DFT results

diamond cubic elemental silicon (space group Fd-3m), (As_{Si} + As_{Si}) complex, total magnetization (μB): 1 for q = +1, 0 for q = 0 | DFT-r2SCAN (remark: it has rearranged away from the named sites; the pair isn't bound at some charges; such energies were too low in their lab check) | vertical photoluminescence energy for electron capture at charge +1: 0.11 eV | vertical optical ionization energy, hole to the valence band, initial charge state +1: 0.67 eV
reaction Ru(chd)(CO)* → Ru(chd)* + CO* on Ru(10-11), chd: 1,3-cyclohexadiene | harmonic transition-state theory on rev-vdW-DF2 (remark: this method missed its lab check on barriers; an adsorbate's ring lies on the surface, and has nearly left its metal; the barrier may be far too high, as the path may not begin at the reactant's lowest pose) | log10 of the forward rate constant in s⁻¹ at 200 °C: 7.0 | log10 of the forward rate constant in s⁻¹ at 300 °C: 8.1 | log10 of the forward rate constant in s⁻¹ at 400 °C: 8.9 | log10 of the reverse rate coefficient in s⁻¹ per surface site at 300 °C, for unit coverages of the reacting species: 9.3
orthorhombic titanium disilicide (space group Fddd), (H_{i} + V_{Ti}) complex, a < b < c axis setting | DFT-r2SCAN | defect relaxation volume (192-site supercell): -1.8 Å^3 | nearest defect atom–Si distance: 1.72 Å | distance from the H defect atom to the center of the vacant site: 1.66 Å | QTAIM charge of the H defect atom: -0.57 e
N2H4 adsorbed on Mo(110) with a precoverage of 2.9 (CH3)3CN nm⁻², 1.75 nm² surface supercell | optB88-vdW//rev-vdW-DF2 (remark: the same calculation in rev-vdW-DF2 missed its lab check on clean surfaces; the clean surface's cell may differ in width) | adsorption energy relative to that on the clean surface (positive = destabilized): 0.55 eV